First-principles data

We ran r2SCAN molecular dynamics on one impact of a neutral 25 eV O atom on restructured a-Si<sub>3</sub>N<sub>4</sub> with NH<sub>2</sub> and NH (projectile launched perpendicular to the surface, aimed to miss nitrogen 4.2 Å deep by 1.12 Å and silicon 5.2 Å deep by 0.41 Å, 0 K substrate, depths taken from the highest host atom, negative above it) (remark: one trajectory, not a mean; a learned potential made the glass) and found that its kinetic energy (KE) of the bombarding particle after 22.2 fs is 25.79 eV, its kinetic energy (KE) of the bombarding particle after 25.7 fs is 25.13 eV, its kinetic energy (KE) of the bombarding particle after 31.1 fs is 7.20 eV, its kinetic energy (KE) of the bombarding particle after 37 fs is 7.05 eV, its kinetic energy (KE) of the bombarding particle after 65.2 fs is 3.10 eV and its kinetic energy (KE) of the bombarding particle after 123.9 fs is 0.40 eV.
We ran r2SCAN molecular dynamics on one impact of a neutral 25 eV Ar atom on restructured form of amorphous SiO<sub>2</sub> with OH (projectile launched perpendicular to the surface, aimed to miss oxygen 2.2 Å deep by 1.06 Å and silicon 2.4 Å deep by 1.50 Å, 0 K substrate, depths taken from the highest host atom, negative above it) (remark: the total energy wasn't well conserved; one trajectory, not a mean; a learned potential made the glass) and found that its kinetic energy (KE) of the bombarding particle after 1.2 fs is 25.03 eV, its kinetic energy (KE) of the bombarding particle after 7.1 fs is 24.90 eV, its kinetic energy (KE) of the bombarding particle after 13 fs is 23.87 eV, its kinetic energy (KE) of the bombarding particle after 19 fs is 19.24 eV, its kinetic energy (KE) of the bombarding particle after 22.9 fs is 14.64 eV and its kinetic energy (KE) of the bombarding particle after 27.1 fs is 11.07 eV.
We ran r2SCAN molecular dynamics on one impact of a neutral 25 eV Xe atom on Si(100)-(2×1), with one Br on each dimer atom (incident along the normal, aimed at a point 0.1 Å from the highest Si atom, on a line that passes 0.77 Å from Br 2.1 Å above the top and 0.10 Å from Si at the top, slab at 0 K, depths below the host's highest atom, negative above it) (remark: one trajectory, not a mean) and found that its kinetic energy (KE) of the bombarding particle after 66.7 fs is 4.44 eV, its kinetic energy (KE) of the bombarding particle after 94.6 fs is 2.20 eV, its kinetic energy (KE) of the bombarding particle after 219.3 fs is 0.11 eV, its kinetic energy (KE) of the bombarding particle after 345.3 fs is 0.40 eV, its kinetic energy (KE) of the bombarding particle after 513.3 fs is 1.30 eV and its kinetic energy (KE) of the bombarding particle after 633.3 fs is 1.79 eV.